DFT results

With PBEsol on r2SCAN geometries, we obtain for interstitial O (2.1 Å into the monoclinic HfO2(010) from the electrode's outer plane; nearest its centre are O at 0.0 Å, Hf at 2.1 Å and Hf at 2.2 Å) in a stack of TiN(001)/monoclinic HfO$_{2}$(010)/TiN(001) capacitor (remark: atoms' shifts narrowly missed their lab check; one small model of the interface; the stack has a lower, rebuilt form; includes a wider rearrangement of the stack; atoms move off their sites) an initial-state N 1s binding-energy shift caused by the defect (one atom 3.1 Å from the defect's centre) of -0.38 eV, an initial-state O 1s binding-energy shift caused by the defect (one atom 3.2 Å from the defect's centre, the lower in value of 2 sorts there) of -0.47 eV, an initial-state O 1s binding-energy shift caused by the defect (one atom 3.2 Å from the defect's centre, the higher in value of 2 sorts there) of 0.01 eV and an initial-state O 1s binding-energy shift caused by the defect (one atom 3.5 Å from the defect's centre) of -0.12 eV.